According to derived from HSE06 under pressure (with r2SCAN's cells and pressures), TmAl3C3 [P63/mmc] (remark: 4f levels left out) has an absolute value of the hydrostatic deformation potential of the HSE06 band gap of 1.65 eV.